Simulation summary

SiC (space group #186), single Shockley stacking fault (3,1) on (0001), 4H polytype, Zhdanov numbers counted towards the Si face, under 2% tensile biaxial strain in the plane; LDA on r²SCAN geometries; step in an electron's potential energy across the fault (going towards the cation face): -0.004 eV
SrTiO3 (space group #221), cubic perovskite structure, in shear on (001) along [100], other stresses relaxed; r²SCAN (remark: in r2SCAN the structure is unstable, or nearly so, even before it's strained); true shear stress (at 1.4% shear strain): 1.72 GPa; true shear stress (at 3.5% shear strain): 4.30 GPa; true shear stress (at 7% shear strain): 8.63 GPa; true shear stress (at 10.5% shear strain): 13.0 GPa; true shear stress (at 14% shear strain): 17.5 GPa; true shear stress (at 17.5% shear strain): 21.8 GPa
BaPdSi3 (space group #107), r2SCAN structure; r²SCAN + Boltzmann transport with a constant mean free path (remark: this method missed its lab check; the bands' parts of the mean Hall coefficient nearly cancel, so unequal scattering could change even its sign); ordinary weak-field Hall coefficient at 295 K (negative if electron-like) (field along a): 0.223 ×10⁻¹⁰ m³/C; ordinary weak-field Hall coefficient at 295 K (negative if electron-like) (field along c): 0.801 ×10⁻¹⁰ m³/C; ordinary weak-field Hall coefficient at 295 K (negative if electron-like) (averaged over directions): 0.415 ×10⁻¹⁰ m³/C
CaPtSn (space group #62), r2SCAN structure, axes b < a < c; HSE; product ρλ of resistivity and mean free path (constant mean free path, along a): 32.8 ×10⁻¹⁶ Ω m²; product ρλ of resistivity and mean free path (constant mean free path, along b): 17.2 ×10⁻¹⁶ Ω m²; product ρλ of resistivity and mean free path (constant mean free path, along c): 17.9 ×10⁻¹⁶ Ω m²; product ρλ of resistivity and mean free path (constant mean free path, from the conductivity's mean over directions): 20.8 ×10⁻¹⁶ Ω m²
Ni5Al3 (space group #65), Ni on Al's site paired with one Al vacancy, with the a axis shorter than b; GGA-PBEsol (remark: not checked against measurements; a lower form of the defect may exist); binding energy (positive if they attract) (Al vacancy and Ni on Al's site): -0.06 eV
one ruthenium atom adsorbed on the bare (0001) face of β-phase Si3N4; r²SCAN+rVV10 (remark: the surface is metastable, as it has a lower form); distance to the nearest N atom (at its lowest site): 2.05 Å; height above the clean surface's outermost atom (at its lowest site): 0.33 Å; Bader charge (at its lowest site): 0.53 e; magnitude of its Hirshfeld spin moment (at its lowest site): 1.96 μB
low quartz (SiO2), substitutional beryllium impurity at the silicon site (Be_Si), charge -1, spin 1/2, about C1 symmetry, nucleus: O with 1 Si at 1.61 Å and 1 Be at 1.65 Å, with the most spin; HSE; principal ¹⁷O hyperfine value (smallest in size): 35.5 MHz; principal ¹⁷O hyperfine value (middle in size): 36.7 MHz; principal ¹⁷O hyperfine value (largest in size): -202 MHz; core-polarization part of the isotropic ¹⁷O hyperfine coupling: 66.4 MHz
Cl atom elimination from LaCl3(PH3) upon gas-phase electron capture to leave the LaCl2(PH3)⁻ anion; B2GP-PLYP-D3(BJ)//ωB97X-D3(BJ) (remark: not checked against measurements; a ground state's spin is unsure); thermochemical threshold energy at 0 K: 4.55 eV
amorphous Ta2O5 with 4.7 OH per nm², reaction O-H* + MoO2Cl2 → O-MoO2Cl* + HCl at a full inhibitor layer of ethanol (bound by EtOH + OH* → C2H5O* + H2O; 4.7 per nm²), less one molecule per cell,, 1.27 nm² cell, gas at 10 Pa; transition-state theory on rev-vdW-DF2//r²SCAN+rVV10 (remark: not checked against measurements; from a constrained structure, not a true saddle; one patch of a glass that a learned potential made; the products lie above the transition state; the slab has a lower form; with estimated vibrations); log10 of the rate constant of the reaction from the adsorbed state in s⁻¹ (400 °C): 10.0
the gas-phase protolysis RhCl(CO)2 + N2H4 → Rh(NH2NH)(CO)2 + HCl; ωB97X-D3(BJ); Rh-N distance (new bond in the first product): 2.01 Å; Rh-N Mayer bond order (new bond in the first product): 1.17; Hirshfeld charge on the Rh in the first product: 0.15 e; H-Cl distance (new bond in the second product): 1.28 Å; H-Cl Mayer bond order (new bond in the second product): 0.99
a 3-atom Pd cluster on Si(111), with one CH3 on each top Si atom, lowest form found, unreacted with the surface; GGA-PBEsol (remark: the same calculation in r2SCAN+rVV10 missed its lab check; may include a change of the surface itself; an atom lies within the surface; includes the cost of raising sunken adatoms to the surface; rests on an intact structure that is metastable against reacting with the surface); binding energy per atom against isolated adatoms (positive if bound): -1.76 eV
one Ag atom filling a single Si vacancy 4.9 Å beneath the Ni/Si-terminated (111) facet of NiSi, axes b < a < c; rev-vdW-DF2 (remark: this method missed its lab check on pure metals); substitution energy (Ag taken from solid Ag, Si returned to solid Si): 1.87 eV